{"compound": "chalcopyrite ZnSnN2", "system": "at a pressure of 7.5 GPa", "method": "r²SCAN", "cell volume per atom [Å³/atom]": 12.9}
{"compound": "CaAuRuSi2", "space_group": "I-4m2", "method": "GGA-PBEsol", "cell volume per atom [Å³/atom]": 17.0}
{"compound": "Na2InSbI5Br", "space_group": "P1", "method": "DFT-LDA", "cell volume per atom [Å³/atom]": 35.2}
{"compound": "GeBrI", "space_group": "C2/m", "method": "r2SCAN+rVV10", "cell volume per atom [Å³/atom]": 32.6}
{"compound": "ZrTa2N", "space_group": "P4/nmm", "method": "PET-MAD-S 1.6 (machine-learned potential)", "cell volume per atom [Å³/atom]": 15.3}
{"compound": "Ga7As6Sb", "space_group": "R3m", "method": "PET-OMAD-S+D3(BJ) (machine-learned potential)", "cell volume per atom [Å³/atom]": 22.7}
{"compound": "Ag3As11", "space_group": "Cm", "method": "GGA-PBEsol", "cell volume per atom [Å³/atom]": 24.1}
{"compound": "In2SnS5", "space_group": "P1", "method": "GGA-PBEsol", "cell volume per atom [Å³/atom]": 28.9}
{"compound": "Ta2WSiC4", "space_group": "P3m1", "system": "(0001)-plane biaxial strain: +1.6%", "method": "HSE", "cell volume per atom [Å³/atom]": 13.0}
{"compound": "Mg5CdIr4Ag2", "space_group": "I4/mmm", "method": "GGA-PBEsol", "cell volume per atom [Å³/atom]": 15.8}
{"compound": "CH5NO2", "space_group": "Pc", "system": "at a pressure of 1 GPa", "method": "rVV10", "cell volume per atom [Å³/atom]": 8.3}
{"compound": "scheelite SrWO4", "space_group": "I41/a", "method": "r²SCAN", "cell volume per atom [Å³/atom]": 14.7}